[Boltzmann equation in r2SCAN] Be3GeP2S2 (P-4m2), temperature: 300: mean lattice thermal conductivity in r2SCAN at 300 K = 54.2 W/(m K), lattice thermal conductivity in its worst direction at 300 K by the Boltzmann equation in r2SCAN = 26.89 W/(m K), ratio of the best direction's lattice thermal conductivity to the worst's at 300 K by the Boltzmann equation in r2SCAN = 2.53, mean width of the phonons, as a share of their frequency, at 300 K by the Boltzmann equation in r2SCAN = 0.35 %, share of the lattice thermal conductivity that is tunnelling between modes at 300 K by the Boltzmann equation in r2SCAN = 0.18 %
[Boltzmann equation in r2SCAN] Al3MgSiAs5 (C2221, No. 20), temperature: 300: mean lattice thermal conductivity in r2SCAN at 300 K = 32.4 W/(m K), lattice thermal conductivity in its worst direction at 300 K by the Boltzmann equation in r2SCAN = 25.62 W/(m K), ratio of the best direction's lattice thermal conductivity to the worst's at 300 K by the Boltzmann equation in r2SCAN = 1.40, mean width of the phonons, as a share of their frequency, at 300 K by the Boltzmann equation in r2SCAN = 0.39 %
[Boltzmann equation in r2SCAN] Be2PN3 (Cmc21), temperature: 300: mean lattice thermal conductivity in r2SCAN at 300 K = 113.1 W/(m K), lattice thermal conductivity in its worst direction at 300 K by the Boltzmann equation in r2SCAN = 94.04 W/(m K), ratio of the best direction's lattice thermal conductivity to the worst's at 300 K by the Boltzmann equation in r2SCAN = 1.43, mean width of the phonons, as a share of their frequency, at 300 K by the Boltzmann equation in r2SCAN = 0.20 %, share of the lattice thermal conductivity that is tunnelling between modes at 300 K by the Boltzmann equation in r2SCAN = 0.19 %
[Boltzmann equation in r2SCAN] SnGa2ZnN4 (Pc, No. 7), temperature: 300: mean lattice thermal conductivity in r2SCAN at 300 K = 62.6 W/(m K), lattice thermal conductivity in its worst direction at 300 K by the Boltzmann equation in r2SCAN = 60.50 W/(m K), ratio of the best direction's lattice thermal conductivity to the worst's at 300 K by the Boltzmann equation in r2SCAN = 1.10, mean width of the phonons, as a share of their frequency, at 300 K by the Boltzmann equation in r2SCAN = 0.36 %, share of the lattice thermal conductivity that is tunnelling between modes at 300 K by the Boltzmann equation in r2SCAN = 0.21 %
[Boltzmann equation in r2SCAN] Be2MoC2 (P63/mmc, No. 194), temperature: 300 (remark: without scattering by electrons): mean lattice thermal conductivity in r2SCAN at 300 K = 65.8 W/(m K), lattice thermal conductivity in its worst direction at 300 K by the Boltzmann equation in r2SCAN = 42.47 W/(m K), ratio of the best direction's lattice thermal conductivity to the worst's at 300 K by the Boltzmann equation in r2SCAN = 1.82
[Boltzmann equation in r2SCAN] IrSn2O6 (P42/mnm, No. 136), temperature: 300 (remark: without scattering by spins): mean lattice thermal conductivity in r2SCAN at 300 K = 34.4 W/(m K), lattice thermal conductivity in its worst direction at 300 K by the Boltzmann equation in r2SCAN = 30.34 W/(m K), ratio of the best direction's lattice thermal conductivity to the worst's at 300 K by the Boltzmann equation in r2SCAN = 1.40
[Boltzmann equation in r2SCAN] GeSi8C9 (I-4m2, No. 119), temperature: 300: mean lattice thermal conductivity in r2SCAN at 300 K = 196.58 W/(m K), lattice thermal conductivity in its worst direction at 300 K by the Boltzmann equation in r2SCAN = 186.00 W/(m K), ratio of the best direction's lattice thermal conductivity to the worst's at 300 K by the Boltzmann equation in r2SCAN = 1.17, mean width of the phonons, as a share of their frequency, at 300 K by the Boltzmann equation in r2SCAN = 0.15 %
[Boltzmann equation in r2SCAN] AlInZnAs2Se (Cm, No. 8), temperature: 300: mean lattice thermal conductivity in r2SCAN at 300 K = 10.8 W/(m K), lattice thermal conductivity in its worst direction at 300 K by the Boltzmann equation in r2SCAN = 9.04 W/(m K), ratio of the best direction's lattice thermal conductivity to the worst's at 300 K by the Boltzmann equation in r2SCAN = 1.31, mean width of the phonons, as a share of their frequency, at 300 K by the Boltzmann equation in r2SCAN = 0.97 %, share of the lattice thermal conductivity that is tunnelling between modes at 300 K by the Boltzmann equation in r2SCAN = 0.53 %
[Boltzmann equation in r2SCAN] ordered Mg0.25Zn0.75O (Pm-3m, No. 221), temperature: 300: mean lattice thermal conductivity in r2SCAN at 300 K = 13.0 W/(m K), lattice thermal conductivity in its worst direction at 300 K by the Boltzmann equation in r2SCAN = 13.03 W/(m K), ratio of the best direction's lattice thermal conductivity to the worst's at 300 K by the Boltzmann equation in r2SCAN = 1.00, mean width of the phonons, as a share of their frequency, at 300 K by the Boltzmann equation in r2SCAN = 4.10 %, share of the lattice thermal conductivity that is tunnelling between modes at 300 K by the Boltzmann equation in r2SCAN = 5.00 %
[Boltzmann equation in r2SCAN] SnHfO4 (P2/c, No. 13), temperature: 300: mean lattice thermal conductivity in r2SCAN at 300 K = 15.8 W/(m K), lattice thermal conductivity in its worst direction at 300 K by the Boltzmann equation in r2SCAN = 12.79 W/(m K), ratio of the best direction's lattice thermal conductivity to the worst's at 300 K by the Boltzmann equation in r2SCAN = 1.42, mean width of the phonons, as a share of their frequency, at 300 K by the Boltzmann equation in r2SCAN = 1.08 %, share of the lattice thermal conductivity that is tunnelling between modes at 300 K by the Boltzmann equation in r2SCAN = 1.94 %
[Boltzmann equation in r2SCAN] HfGeO4 (I41/a, No. 88), temperature: 300: mean lattice thermal conductivity in r2SCAN at 300 K = 12.4 W/(m K), lattice thermal conductivity in its worst direction at 300 K by the Boltzmann equation in r2SCAN = 9.65 W/(m K), ratio of the best direction's lattice thermal conductivity to the worst's at 300 K by the Boltzmann equation in r2SCAN = 1.43, mean width of the phonons, as a share of their frequency, at 300 K by the Boltzmann equation in r2SCAN = 1.08 %, share of the lattice thermal conductivity that is tunnelling between modes at 300 K by the Boltzmann equation in r2SCAN = 3.01 %
[Boltzmann equation in r2SCAN] Y5Ni4AuSnSb4 (I-4), temperature: 300: mean lattice thermal conductivity in r2SCAN at 300 K = 3.08 W/(m K), lattice thermal conductivity in its worst direction at 300 K by the Boltzmann equation in r2SCAN = 2.88 W/(m K), ratio of the best direction's lattice thermal conductivity to the worst's at 300 K by the Boltzmann equation in r2SCAN = 1.21, mean width of the phonons, as a share of their frequency, in r2SCAN at 300 K = 1.0 %, share of the lattice thermal conductivity that is tunnelling between modes at 300 K by the Boltzmann equation in r2SCAN = 6.00 %
[Boltzmann equation in r2SCAN] Pb3As4O9 (R3m), temperature: 300: mean lattice thermal conductivity in r2SCAN at 300 K = 1.25 W/(m K), lattice thermal conductivity in its worst direction at 300 K by the Boltzmann equation in r2SCAN = 1.12 W/(m K), ratio of the best direction's lattice thermal conductivity to the worst's at 300 K by the Boltzmann equation in r2SCAN = 1.17, mean width of the phonons, as a share of their frequency, at 300 K by the Boltzmann equation in r2SCAN = 3.72 %, share of the lattice thermal conductivity that is tunnelling between modes at 300 K by the Boltzmann equation in r2SCAN = 15.21 %
[Boltzmann equation in r2SCAN] Ra2ZrSi2O8 (P4bm), temperature: 300: mean lattice thermal conductivity in r2SCAN at 300 K = 1.02 W/(m K), lattice thermal conductivity in its worst direction at 300 K by the Boltzmann equation in r2SCAN = 0.57 W/(m K), ratio of the best direction's lattice thermal conductivity to the worst's at 300 K by the Boltzmann equation in r2SCAN = 2.15, mean width of the phonons, as a share of their frequency, at 300 K by the Boltzmann equation in r2SCAN = 7.54 %, share of the lattice thermal conductivity that is tunnelling between modes at 300 K by the Boltzmann equation in r2SCAN = 48.63 %
[Boltzmann equation in r2SCAN] SnGe5Si4 (I-4), temperature: 300: mean lattice thermal conductivity in r2SCAN at 300 K = 39.1 W/(m K), lattice thermal conductivity in its worst direction at 300 K by the Boltzmann equation in r2SCAN = 38.89 W/(m K), ratio of the best direction's lattice thermal conductivity to the worst's at 300 K by the Boltzmann equation in r2SCAN = 1.01, mean width of the phonons, as a share of their frequency, at 300 K by the Boltzmann equation in r2SCAN = 0.26 %, share of the lattice thermal conductivity that is tunnelling between modes at 300 K by the Boltzmann equation in r2SCAN = 0.26 %
[Boltzmann equation in r2SCAN] MnCN2 (P63/mmc), temperature: 300 (remark: without scattering by spins): mean lattice thermal conductivity in r2SCAN at 300 K = 8.9 W/(m K), lattice thermal conductivity in its worst direction at 300 K by the Boltzmann equation in r2SCAN = 8.43 W/(m K), ratio of the best direction's lattice thermal conductivity to the worst's at 300 K by the Boltzmann equation in r2SCAN = 1.15